Computed values

crystal	space group	functional	result
cesium lead bromide (CsPbBr3)	No. 167	GGA-PBEsol	computed minimum vertical band gap 1.753 eV
RbSrTlCl6	No. 149	r2SCAN meta-GGA	mass density 3.096 g cm⁻³; ⟨dNN⟩ 2.726 angstrom; a-axis lattice constant 7.221 angstrom; lattice constant c 7.010 angstrom; average distance from the Rb site to its 6 nearest neighbors 3.315 angstrom